First-principles data

The Si impurity on the (110) surface of molybdenum (Mo) [Im-3m] (stepped (5 4 -1) surface without reconstruction, 11.5 Å terraces, steps parallel to [1-11], one step-edge Mo replaced by Si every 8.1 Å along the step) was studied in GGA-PBEsol, where its vertical distance above the unrelaxed step edge equals -0.20 Å, its Δx from the unrelaxed step edge (+x towards the lower terrace) equals -0.11 Å and its minimum Si-Mo distance equals 2.57 Å.
An atomic H adsorbate on the (111)-oriented surface of copper (Cu) [Fm-3m] (stepped (332) slab, no reconstruction, step type: B (close-packed, triangular microfacet), terrace width: 11.7 Å, coverage: 1 H per 7.6 Å of step, site: fcc hollow at step, Cu coordination: 2 edge + 1 terrace) was studied in GGA-PBEsol, where its vertical distance above the unrelaxed step edge equals 0.90 Å, its Δx from the unrelaxed step edge (+x towards the lower terrace) equals -0.69 Å and its minimum H-Cu distance equals 1.72 Å.
Within GGA-PBEsol, an atomic Cl adsorbate on the (0001)-oriented surface of elemental ruthenium (Ru) [P63/mmc] ((01-19) vicinal, no reconstruction, terraces averaging 10.5 Å in width separated by alternating A- and B-type steps, coverage of one Cl per 8.1 Å of step, Cl adsorbed at the close-packed A-step with a square microfacet, binding to 2 Ru in the edge row) is found to have a vertical distance above the unrelaxed step edge of 1.63 Å, a Δx from the unrelaxed step edge (+x towards the lower terrace) of 0.85 Å and a minimum Cl-Ru distance of 2.35 Å.
Within GGA-PBEsol, the Cd impurity on the (111) surface of nickel (Ni) [Fm-3m] (top-layer Cd_Ni substitution at the foot of the A step, unreconstructed (557) vicinal with 12.0 Å wide terraces, 1 Cd per 7.3 Å of step) is found to have a vertical distance above the unrelaxed step edge of -1.32 Å, a Δx from the unrelaxed step edge (+x towards the lower terrace) of 1.60 Å and a minimum Cd-Ni distance of 2.45 Å.